Simulation summary

MgTaMoO6 [P42nm] by DFT-HSE06 => calculated Eg 1.79 eV
hexagonal LaMg4Zn [No. 189] by DFT-r2SCAN => calculated Eg 0.00 eV
K2UO2I4 [C2/m] by r2SCAN+rVV10 => calculated Eg 1.57 eV
tetragonal CaLa2YFe [No. 123] by DFT-r2SCAN => calculated Eg 0.00 eV
hexagonal LaAgSn [No. 186] by DFT-r2SCAN => calculated Eg 0.00 eV
triclinic C12H12AgN3O3S [No. 2] by DFT-HSE06 => calculated Eg 4.15 eV
tetragonal LaY2GaN [No. 123] by DFT-r2SCAN => calculated Eg 0.00 eV
monoclinic W5Mo [No. 12] by DFT-r2SCAN => calculated Eg 0.00 eV